DFT results

When a surface Zn atom (bonded to 3 O, and to N of the adsorbate; 1.1 Å below the adsorbate-free surface's top heavy atom) beside the adsorbed product of the step O-H* + Zr(NMe2)4 → O-Zr(NMe2)3* + HNMe2 on ZnO(0001) (wurtzite, hydroxylated, 5.6 bridging OH/nm²) (coverage 0.92 per nm²) is calculated with PBEsol ΔSCF on r2SCAN+rVV10 geometries (remark: its lab check passed, but had no case like this; the slab has an unscreened polarization field; the slab's own field lowers the top's lines by roughly 0.2 eV against the substrate's; its calibration, in a metal, may not carry over; the product may have lower forms), the Zn 2p3/2 binding energy (referenced to the vacuum level of the adsorbate-free surface, calibrated to one measured line) is 1024.19 eV. When a surface Zn atom (bonded to 3 O, and to F of the adsorbate; 1.2 Å below the adsorbate-free surface's top heavy atom) beside reacted MoF6 (turned into F6MoO (with O from the slab, on In and Zn)) on a-InGaZnO4 with OH coverage of 6.9 nm⁻² (coverage 0.86 per nm²) is calculated with r2SCAN ΔSCF on r2SCAN+rVV10 geometries (remark: its lab check passed, but had no case like this; one small patch, and a learned potential made the glass; the surface is metastable, as it has a lower form; its calibration, in a metal, may not carry over; other products may be lower), the Zn 2p3/2 binding energy (referenced to the vacuum level of the adsorbate-free surface, calibrated to one measured line) is 1026.98 eV.